DFT results

Formula, Space group, Theory, Decrease in the HSE06 bandgap on including SOC [eV]
tetragonal Ag2BaAs2, I4/mmm, HSE06 with spin-orbit coupling, 0.00